Simulation summary

crystal; theory; remark; result
one Ni atom on a free-standing trigonal-prismatic (1H) MoSe2 monolayer lacking one Se atom in the upper face and the Se atom directly beneath it; HSE06+rVV10 on r2SCAN+rVV10 geometries; "not checked against measurements; the top is a crossing of two electronic states"; penetration barrier through the sheet from the landing site 1.57 eV
isolated Ti atom on substrate-free 1H-MoSe2 single layer with two side-by-side through-thickness Se divacancies; r2SCAN+rVV10; "not checked against measurements; leaving the opening costs more"; "penetration barrier through the sheet from the landing site 0.86 eV; barrier to cross the sheet from its most stable binding site 0.89 eV"